DFT results

Calculations on BaCaHf2O6 (Pm) (+0.75% uniaxial strain along [010]) with GGA-PBEsol yield a conduction-band effective mass of 0.55 m_e.
Calculations on ScI3O9 (P63) with GGA-PBEsol yield a conduction-band effective mass of 1.11 m_e.
With GGA-PBE, we obtain for a free-standing 2D crystal of GeSb2SeTe3 (uniaxial Δa/a_0 = +1%, with a the shortest lattice vector) a conduction-band effective mass of 0.10 m_e.
Calculations on Li2NbAsO6 (R3, no. 146) with WC yield a conduction-band effective mass of 1.06 m_e.
With GGA-PBEsol, we obtain for YGa2N3 (Immm, no. 71) a conduction-band effective mass of 0.10 m_e.
Calculations on HfZrSiGeO8 (I-4m2) (+3.6% biaxial strain in the (001) plane) with r2SCAN meta-GGA yield a conduction-band effective mass of 2.75 m_e.
With r2SCAN meta-GGA, we obtain for Ge2Si (I-4m2, no. 119) a conduction-band effective mass of 0.24 m_e.
Calculations on K3LaBr6 (Fm-3m, no. 225) with r2SCAN meta-GGA yield a conduction-band effective mass of 0.47 m_e.